Computed values

TaSbO5 (space group I4mm) by PET-OMat-S (machine-learned potential) → lowest optical-branch frequency at the BZ center (negative for an imaginary mode) -146.1 cm-1
BaNiHfO4 (space group I4mm) by PET-OMat-S (machine-learned potential) → lowest optical-branch frequency at the BZ center (negative for an imaginary mode) -36.49 cm-1
RuSi2 (space group Fm-3m), on the lattice of CoSi2 by r2SCAN → lowest optical-branch frequency at the BZ center (negative for an imaginary mode) 388.2 cm-1
Sb2Se2Te, isolated sheet, -3% biaxial strain in its plane by SevenNet-0 (machine-learned potential) → lowest optical-branch frequency at the BZ center (negative for an imaginary mode) 34.77 cm-1
ordered Y3Sc0.5Ga0.5N4 (space group C2/m) by PET-OMAD-S (machine-learned potential) → lowest optical-branch frequency at the BZ center (negative for an imaginary mode) -57.99 cm-1
YCd3 (space group Fm-3m) by PW91 → lowest optical-branch frequency at the BZ center (negative for an imaginary mode) 91.07 cm-1
half-Heusler TiCoAs (space group F-43m), at 2.5 GPa by PBEsol → lowest optical-branch frequency at the BZ center (negative for an imaginary mode) 264.3 cm-1, one-third of the trace of the high-frequency dielectric tensor 18.80
V3CrO8 (space group Cmmm) by MACE-MPA-0 (machine-learned potential) → lowest optical-branch frequency at the BZ center (negative for an imaginary mode) 58.29 cm-1
CsCl-type MgTl, +1.5% biaxial strain in the (001) plane by PBEsol → lowest optical-branch frequency at the BZ center (negative for an imaginary mode) 142.9 cm-1
Sn3C2Ge (space group Pm) by PET-OMat-S (machine-learned potential) → lowest optical-branch frequency at the BZ center (negative for an imaginary mode) 43.48 cm-1
zinc-blende HgSe, -1.2% biaxial strain in the (111) plane by PBEsol → lowest optical-branch frequency at the BZ center (negative for an imaginary mode) 129.0 cm-1
SnSi5C6 (space group P3m1) by PBE → lowest optical-branch frequency at the BZ center (negative for an imaginary mode) 93.69 cm-1
ordered In0.5Al0.5P0.5As0.5 (space group R3m), +6.75% shear strain between [1-100] and [0001] by MACE-MPA-0 (machine-learned potential) → lowest optical-branch frequency at the BZ center (negative for an imaginary mode) 77.19 cm-1
ZrHfCN (space group P4/mmm) by PBEsol → lowest optical-branch frequency at the BZ center (negative for an imaginary mode) 189.2 cm-1
SnO (space group Pmn21), +2.4% biaxial strain in the (010) plane, other dimensions held by rVV10 → lowest optical-branch frequency at the BZ center (negative for an imaginary mode) 94.29 cm-1
GeTe, isolated sheet by LDA → lowest optical-branch frequency at the BZ center (negative for an imaginary mode) 60.24 cm-1
YScN2 (space group P4/mmm) by PET-MAD-S 1.6 (machine-learned potential) → lowest optical-branch frequency at the BZ center (negative for an imaginary mode) 28.20 cm-1
ordered Ba0.5Sr0.5RuO3 (space group Amm2) by SevenNet-0 (machine-learned potential) → lowest optical-branch frequency at the BZ center (negative for an imaginary mode) 78.78 cm-1
ordered AlTe0.5Se0.5 (space group R3m) by PET-OMat-S+D3(BJ) (machine-learned potential) → lowest optical-branch frequency at the BZ center (negative for an imaginary mode) 40.56 cm-1
stannite CuZn2GaS4 by PBEsol → lowest optical-branch frequency at the BZ center (negative for an imaginary mode) 87.62 cm-1, one-third of the trace of the high-frequency dielectric tensor 7.181, directionally averaged long-wavelength refractive index 2.680
Ca2CuO2Br2, isolated sheet, +1.6% biaxial strain in its plane by r2SCAN → lowest optical-branch frequency at the BZ center (negative for an imaginary mode) 54.45 cm-1
VNb2GeSi5 (space group I4mm) by PET-OMat-S (machine-learned potential) → lowest optical-branch frequency at the BZ center (negative for an imaginary mode) 111.2 cm-1
β-Y2Si2O7 (space group C2/m), +1.5% uniaxial strain along [010] by PBE → lowest optical-branch frequency at the BZ center (negative for an imaginary mode) 108.8 cm-1
ordered Ga0.5In0.5YN2 (space group P2/m) by PBEsol → lowest optical-branch frequency at the BZ center (negative for an imaginary mode) -44.03 cm-1, one-third of the trace of the high-frequency dielectric tensor 9.039, directionally averaged long-wavelength refractive index 3.006
ordered ScIn0.5Ga0.5O3 (space group P-3m1) by PBEsol → lowest optical-branch frequency at the BZ center (negative for an imaginary mode) 68.94 cm-1, one-third of the trace of the high-frequency dielectric tensor 4.783, directionally averaged long-wavelength refractive index 2.187, birefringence Δn (n_e − n_o) -0.047
LiSrGaP2 (space group I-4m2), +2% uniaxial strain along [110] by PBEsol → lowest optical-branch frequency at the BZ center (negative for an imaginary mode) 70.12 cm-1
2H-ScCuO2 (space group P63/mmc), -1.2% biaxial strain in the (10-10) plane by PBEsol → lowest optical-branch frequency at the BZ center (negative for an imaginary mode) 41.15 cm-1
alpha-alane (AlH3), -2.4% biaxial strain in the (0001) plane by PBEsol → lowest optical-branch frequency at the BZ center (negative for an imaginary mode) 280.4 cm-1
Cr3GaO (space group Pm-3m), at 15 GPa by SevenNet-l3i5 (machine-learned potential) → lowest optical-branch frequency at the BZ center (negative for an imaginary mode) -271.7 cm-1
AgO (space group P42/mmc) by LDA → lowest optical-branch frequency at the BZ center (negative for an imaginary mode) 120.4 cm-1
BaPbZr2O6 (space group P4/mmm) by MACE-MPA-0 (machine-learned potential) → lowest optical-branch frequency at the BZ center (negative for an imaginary mode) -98.92 cm-1
ZnGaAlSe4 (space group I-4) by PBEsol → lowest optical-branch frequency at the BZ center (negative for an imaginary mode) 78.51 cm-1, one-third of the trace of the high-frequency dielectric tensor 7.249, directionally averaged long-wavelength refractive index 2.692, birefringence Δn (n_e − n_o) 0.026